Within r²SCAN, rhombohedral Mg3B2O2 in R-3m is found to have a modulus of rigidity of 118 GPa and an E of 284 GPa.
Within r²SCAN+U, orthorhombic rubidium ferrate in Pnma is found to have a bulk modulus B of 29 GPa.
rhombohedral AuBe6Zn6TlS14 in R3 was studied in r²SCANh, where its calculated band gap Eg equals 1.88 eV.
monoclinic Ni5O6H4F2 in P2/m was studied in r²SCAN+U, where its bulk modulus B equals 101 GPa.
Within r²SCAN, Lu5MgAl5SiO18 in Cm is found to have a crystal density of 6.85 g/cm^3, a decomposition energy ΔEd (compound minus competing phases) of 125 meV per atom and a cohesive energy of 6.65 eV per atom.
hexagonal Ta12CsGe3C6Cl6 in P-62m was studied in r²SCAN, where its crystal density equals 9.54 g/cm^3, its decomposition energy ΔEd (compound minus competing phases) equals 172 meV per atom, its cohesive energy equals 6.55 eV per atom and its density of states at the Fermi level equals 0.36 per eV per atom.
AuCd-type PtNb was studied in r²SCAN, where its enthalpy of formation equals -0.69 eV per atom.
Ti2TaPbC2 in P63/mmc was studied in r²SCAN, where its modulus of rigidity equals 97 GPa and its E equals 243 GPa.
HfTiPbN in P-6m2 was studied in r²SCAN (remark: the magnetic order is undecided), where its maximum atomic magnetic moment μ_max equals 0.26 Bohr magnetons, its saturation magnetization equals 0.00 T, its abs((N_↑ − N_↓)/(N_↑ + N_↓)) at EF equals 0.00 % and its energetic preference for ferromagnetism over the lowest-lying alternative ordering equals -1 meV per magnetic atom.
Within r²SCAN, orthorhombic Co3MnSi6 in Immm is found to have a cell volume per atom of 11.6 Å³ per atom.
hexagonal Ge3Nb14N12 in P-6m2 was studied in GGA-PBEsol, where its bulk modulus B equals 280 GPa.
Within r²SCAN, rhombohedral Ti2Lu2O5Se2 in R3m is found to have a modulus of rigidity of 27 GPa and an E of 69 GPa.